Relaxed structures from a DFT study of the aqueous cleavage of the Si-N bond of Si(OH)3-NHSiH3 (a cluster model of silicon nitride) by water; 1 further explicit water

They can include metastable forms and fragments. Learned potentials proposed many of the starting structures.

The reactants' complex (11 H, 1 N, 5 O and 2 Si atoms, singlet), relaxed in B3LYP-D4 in a continuum of water:
19
pbc="F F F"
O 1.97 -1.749 1.751
Si 0.786 -0.926 0.959
O 1.068 0.68 1.148
O -0.568 -1.444 1.716
N 0.746 -1.23 -0.726
Si 1.181 -0.185 -2.039
O -1.061 2.183 0.275
O -2.707 0.008 0.882
H 2.858 -1.743 1.365
H 0.353 1.299 0.864
H -1.407 -0.996 1.434
H 0.437 -2.163 -1.005
H 2.555 0.356 -1.881
H 1.109 -0.979 -3.29
H 0.265 0.981 -2.161
H -0.962 2.391 -0.669
H -1.267 3.029 0.703
H -3.117 -0.337 0.074
H -2.237 0.826 0.602

The products' complex (11 H, 1 N, 5 O and 2 Si atoms, singlet), relaxed in B3LYP-D4 in a continuum of water:
19
pbc="F F F"
O -1.008 -0.608 3.089
Si -0.02 -0.24 1.826
O -0.234 1.267 1.246
O -0.372 -1.407 0.751
N 0.904 -1.311 -1.671
Si 1.154 0.332 -2.222
O 1.558 -0.211 2.29
O -2.377 1.753 -0.319
H -0.975 -0.039 3.872
H -1.036 1.444 0.689
H 0.093 -1.377 -0.141
H 0.303 -1.88 -2.273
H -0.177 0.974 -2.325
H 1.829 0.428 -3.544
H 1.988 1.019 -1.21
H 1.907 -0.987 2.752
H 1.762 -1.844 -1.505
H -2.152 1.477 -1.223
H -3.146 1.21 -0.082

An intermediate (11 H, 1 N, 5 O and 2 Si atoms, singlet), relaxed in B3LYP-D4 in a continuum of water:
19
pbc="F F F"
O 1.204 -0.818 -0.784
Si 0.263 -0.286 0.501
O 1.029 -0.05 1.974
O -1.215 0.432 0.22
N 1.033 1.528 0.028
Si 1.053 1.976 -1.713
O -3.117 -1.724 0.694
O -0.443 -1.831 0.883
H 1.07 -1.747 -1.02
H 0.846 -0.743 2.625
H 0.516 2.222 0.58
H 1.989 1.556 0.401
H 0.977 3.453 -1.796
H 2.329 1.505 -2.285
H -0.112 1.378 -2.391
H -1.989 -0.156 0.317
H -3.42 -2.134 -0.13
H -2.174 -2.007 0.79
H 0.16 -2.553 1.106
